r2SCAN gives triclinic Sc17TaMo2TcO36 [P1] a theoretical density of 4.69 g/cc, a formation energy with respect to competing phases of 12 meV/atom and a cohesive energy of 6.90 eV per atom. r2SCAN+rVV10 gives monoclinic KNaLiBiO4 [P2/c] a theoretical density of 5.43 g/cc, a formation energy with respect to competing phases of 23 meV/atom and a cohesive energy of 3.77 eV per atom. HSE06+D3 gives Ti15P2S31 [R3m] a theoretical density of 3.12 g/cc and a formation energy with respect to competing phases of 97 meV/atom. r2SCAN predicts that tetragonal SrB2S4 [P4/nbm] has a theoretical density of 2.88 g/cc and a cohesive energy of 4.81 eV per atom. r2SCAN gives tetragonal TiIrPt2 [P4/mmm] a theoretical density of 17.76 g/cc, a formation energy with respect to competing phases of 18 meV/atom, a cohesive energy of 6.65 eV per atom and an electronic DOS g(E_F) of 0.58 per eV per atom. r2SCAN predicts that orthorhombic Ba16Ru3O20 [Immm] has a theoretical density of 6.24 g/cc, a formation energy with respect to competing phases of 26 meV/atom, a cohesive energy of 5.27 eV per atom and an electronic DOS g(E_F) of 0.14 per eV per atom. r2SCAN+rVV10 predicts that tetragonal BaAg2O2 [I4_1/amd] has a theoretical density of 7.06 g/cc, a formation energy with respect to competing phases of 36 meV/atom and a cohesive energy of 4.16 eV per atom. r2SCAN predicts that tetragonal Ir3PtP2 [I4_1md] has a theoretical density of 15.98 g/cc, a formation energy with respect to competing phases of 20 meV/atom, a cohesive energy of 6.10 eV per atom and an electronic DOS g(E_F) of 0.17 per eV per atom. r2SCAN+U predicts that LiFeSnO4 [Pnma] has a theoretical density of 5.12 g/cc and a formation energy with respect to competing phases of 73 meV/atom. Experiment gives it a density of 5.32 g/cm³ (ramsdellite, powder, high-temperature form). r2SCAN+rVV10 predicts that tetragonal ZnIn2SnP4 [I-42m] has a theoretical density of 4.67 g/cc, a formation energy with respect to competing phases of 7 meV/atom and a cohesive energy of 3.38 eV per atom. r2SCAN+rVV10 gives monoclinic Li2MgSiTe2Se2 [Pc] a theoretical density of 3.76 g/cc and a cohesive energy of 3.44 eV per atom. r2SCAN predicts that monoclinic BaPt4P6 [C2/c] has a theoretical density of 9.39 g/cc, a formation energy with respect to competing phases of 3 meV/atom and a cohesive energy of 5.01 eV per atom. r2SCAN predicts that tetragonal MgAs2O6 [P4_2/mnm] has a theoretical density of 5.31 g/cc and a cohesive energy of 4.38 eV per atom. r2SCAN+rVV10 predicts that rhombohedral Cs3Bi2Cu3O6 [R-3m] has a theoretical density of 5.85 g/cc, a formation energy with respect to competing phases of 102 meV/atom and a cohesive energy of 3.73 eV per atom. r2SCAN gives monoclinic Hf2TiO6 [P2_1/c] a theoretical density of 8.32 g/cc, a formation energy with respect to competing phases of 23 meV/atom and a cohesive energy of 7.45 eV per atom. r2SCAN gives tetragonal CsRh4Ge2As [P4/nmm] a theoretical density of 7.52 g/cc, a formation energy with respect to competing phases of 31 meV/atom, a cohesive energy of 4.66 eV per atom and an electronic DOS g(E_F) of 0.35 per eV per atom. r2SCAN gives orthorhombic RbAgZrSeS2 [Pnma] a theoretical density of 4.62 g/cc, a formation energy with respect to competing phases of -19 meV/atom and a cohesive energy of 4.33 eV per atom. r2SCAN predicts that orthorhombic Sc4O3N2 [Cmcm] has a theoretical density of 4.19 g/cc, a formation energy with respect to competing phases of 97 meV/atom and a cohesive energy of 6.82 eV per atom. r2SCAN predicts that monoclinic SnIr3Te5 [P2/m] has a theoretical density of 10.36 g/cc, a formation energy with respect to competing phases of 12 meV/atom, a cohesive energy of 4.35 eV per atom and an electronic DOS g(E_F) of 0.40 per eV per atom. r2SCAN gives monoclinic HfHg [P2_1/m] a theoretical density of 14.13 g/cc, a cohesive energy of 3.50 eV per atom and an electronic DOS g(E_F) of 0.639 per eV per atom. r2SCAN gives tetragonal Nb2VO6 [P4_2/mnm] a theoretical density of 5.37 g/cc and a cohesive energy of 6.67 eV per atom. r2SCAN predicts that cubic Ag3TaTe4 [P-43m] has a theoretical density of 6.30 g/cc, a formation energy with respect to competing phases of -53 meV/atom and a cohesive energy of 3.47 eV per atom. r2SCAN predicts that cubic dititanium carbide has a theoretical density of 4.47 g/cc, a formation energy with respect to competing phases of 5 meV/atom, a cohesive energy of 6.41 eV per atom and an electronic DOS g(E_F) of 0.38 per eV per atom. r2SCAN+rVV10 predicts that monoclinic SbAs3Te6 [P2_1/m] has a theoretical density of 5.90 g/cc, a formation energy with respect to competing phases of 31 meV/atom and a cohesive energy of 2.71 eV per atom. r2SCAN predicts that monoclinic Ba3CrNb32O56 [Pm] has a theoretical density of 6.25 g/cc, a formation energy with respect to competing phases of 14 meV/atom and a cohesive energy of 6.79 eV per atom. r2SCAN gives ScHf2TaCo4Sb4 [P-42m] a theoretical density of 10.03 g/cc, a formation energy with respect to competing phases of 3 meV/atom and a cohesive energy of 5.12 eV per atom. r2SCAN gives trigonal KSi18As6 [P-31m] a theoretical density of 2.75 g/cc, a formation energy with respect to competing phases of 37 meV/atom, a cohesive energy of 4.17 eV per atom and an electronic DOS g(E_F) of 0.23 per eV per atom. r2SCAN predicts that Ta18N17 [P-6m2] has a theoretical density of 14.98 g/cc, a formation energy with respect to competing phases of 106 meV/atom, a cohesive energy of 7.64 eV per atom and an electronic DOS g(E_F) of 0.20 per eV per atom. r2SCAN+rVV10 gives 2H-BaNiO3 [P63/mmc] a theoretical density of 6.24 g/cc, a formation energy with respect to competing phases of -112 meV/atom and a cohesive energy of 5.16 eV per atom. r2SCAN+rVV10 predicts that trigonal AsTe3 [P321] has a theoretical density of 4.51 g/cc, a formation energy with respect to competing phases of 132 meV/atom and a cohesive energy of 2.52 eV per atom. PBEsol gives tetragonal Ir4BeB2P [I4/mcm] a theoretical density of 15.38 g/cc, a formation energy with respect to competing phases of 230 meV/atom and an electronic DOS g(E_F) of 0.35 per eV per atom. r2SCAN predicts that CsHf6Zr3N12 [P-31m] has a theoretical density of 6.92 g/cc, a formation energy with respect to competing phases of 113 meV/atom, a cohesive energy of 6.81 eV per atom and an electronic DOS g(E_F) of 0.29 per eV per atom.